[PET-OMat-S (machine-learned potential)] alpha-Sr2VO4 in I4/mmm, +2% isotropic strain within the (001) plane: elastic strain energy = 6.440 meV atom⁻¹, ⟨σ∥⟩ (tension positive) = 3.558 GPa
[DFT-r2SCAN] Li3H3N2 in Pm: lowest Γ-point phonon frequency excluding acoustic modes (imaginary reported as negative) = -177.9 1/cm, relative permittivity εr (electronic contribution, averaged over directions) = 3.079, long-wavelength index of refraction (isotropic average) = 1.755
[DFT-PBEsol] Hf2VMoGa2 in P-4m2: DOS near EF (about ±0.4 eV) = 0.658 states/eV per atom, mixing energy relative to HfVGa and HfMoGa in the P4/nmm structure = -27.69 meV atom⁻¹
[DFT-r2SCAN] Zr8Pt2AgAu in I4/mmm, -2.4% isotropic strain within the (100) plane (remark: without LO-TO splitting): ω_max(Γ) = 240 1/cm
[MACE-MPA-0 (machine-learned potential)] Ti4Mo4C3N in I4mm: B0 = 231 GPa
[DFT-HSE06] Ru4PdSi5 in P4/mmm: ΔEf = -0.71 eV per atom
[DFT-PBEsol] CaGa2S2Te2 in C2: lowest Γ-point phonon frequency excluding acoustic modes (imaginary reported as negative) = 43.73 1/cm, relative permittivity εr (electronic contribution, averaged over directions) = 6.816, long-wavelength index of refraction (isotropic average) = 2.611
[rev-vdW-DF2] Ca10CuAg in I4/mmm, +2.4% isotropic strain within the (110) plane: DOS near EF (about ±0.4 eV) = 1.102 states/eV per atom
[r²SCAN+SOC] ordered In0.25Ga0.75P0.75Sb0.25 in R3m, +0.5% isotropic strain within the (0001) plane: cell volume per atom = 23.9 Å3/atom
[TASK] MnNiSi4 in P4/mmm: DOS near EF (about ±0.2 eV) = 0.429 states/eV per atom
[GFN1-xTB (tight binding)] Ga4BAs5 in I-4: VRH shear modulus G = 37.94 GPa, E_Hill = 96.04 GPa, elastic stiffness coefficient c11 = 111.5 GPa, elastic stiffness coefficient c12 = 41.59 GPa, elastic stiffness coefficient c13 = 50.46 GPa, elastic stiffness coefficient c33 = 106.7 GPa
[DFT-r2SCAN] Hf2Zr3In in P4/mmm: phonon-limited basal-plane resistivity at 300 K = 50.94 uOhm cm, phonon-limited resistivity along the c axis at 300 K = 79.18 uOhm cm, λep = 0.858, electron mean free path λ (300 K) = 2.499 nm